Computed values

high-pressure cubic PdF2
functional: HSE06
ω_max(Γ) in HSE06 without LO-TO splitting: 404 cm⁻¹
HSE06 IIR of the most intense line: 497 km/mol per formula unit
summed intensity of all IR-active modes per unit volume with the HSE06 hybrid functional: 18.95 km/mol per Å³
HSE06-calculated ratio of the strongest infrared line's strength to the summed strength of all lines: 68 %
HSE06 frequency of the most intense IR mode: 323 cm⁻¹